GGA-PBE run on LaIn3 (Pm-3m) finished: DOS within ~0.2 eV of EF = 0.526 states/eV per atom, Fermi-surface average of vF = 5.915 10⁵ m/s, G_Hill = 27.91 GPa, polycrystalline Young's modulus (Hill) = 70.58 GPa, c11 = 83.27 GPa, c12 = 33.33 GPa
GGA-PBEsol run on Ta2Nb2CrN5 (C2/m) finished: crystal density = 10.92 g/cm³, average nearest-neighbor distance = 2.100 angstrom, a-axis lattice constant = 10.10 angstrom, b = 3.072 angstrom, unit-cell edge length c = 7.503 angstrom, lattice parameter β (conventional cell) = 119.0 degrees
PET-OMat-S (machine-learned potential) run on Ag3Zn3Sn2 (Pmm2) (remark: without LO-TO splitting) finished: highest phonon wavenumber at q = 0 (without LO–TO splitting) = 161 cm^-1
GGA-PBE run on ordered AlSe0.5S0.5 (Pmn21) finished: calculated band gap = 1.74 eV
DFT-LDA run on Cu2ScAlO4 (P-6m2), (11-20) in-plane biaxial strain of +3% finished: effective mass of electrons = 0.59 m_0
PET-MAD-S 1.6 (machine-learned potential) run on InBP2 (R3m) (remark: without LO-TO splitting) finished: highest phonon wavenumber at q = 0 (without LO–TO splitting) = 718 cm^-1
GGA-PBE run on Hg2Zn5STe6 (R3m) finished: crystal density = 6.003 g/cm³, average nearest-neighbor distance = 2.651 angstrom, a-axis lattice constant = 4.394 angstrom, unit-cell edge length c = 75.71 angstrom, mean distance d_avg of the 4 nearest atoms from the Hg site = 2.817 angstrom
PET-MAD-S 1.6 (machine-learned potential) run on gamma-Ge3N4 (Fd-3m), (001) in-plane biaxial strain of +1.5% finished: ΔE vs. the undeformed cell = 5.254 meV/atom, average in-plane stress (tensile positive) = 5.594 GPa
GGA-PBE run on Sb2Se3, 2D sheet, keeping the Sb2S3 lattice finished: conduction band minimum below the vacuum level = 4.07 eV
DFT-LDA run on MnPTe3, 2D sheet, both in-plane lattice constants changed by +1.5% finished: DOS within ~0.2 eV of EF = 0.898 states/eV per atom, spin polarization near EF = -51.86 %, maximum local spin moment = 1.611 μB, average in-plane stress (tensile positive) = 1.218 N/m
SevenNet-0 (machine-learned potential) run on TiO2, 2D sheet finished: lowest zone-center optical phonon frequency (negative if imaginary) = 72.92 cm^-1
PBE+D3(BJ) run on Zr4SSeTe6, sheet finished: DOS within ~0.2 eV of EF = 0.243 states/eV per atom